Computed values

Q: What does DFT-LDA give for orthorhombic ordered Mg6AgAl0.5Ga0.5 in Cmmm, no. 65 (remark: doubtful: it includes the strain energy of another functional's geometry)?
A: The energy of mixing from Mg6AgAl and Mg6AgGa in the I4/mmm structure is 2.422 meV/atom.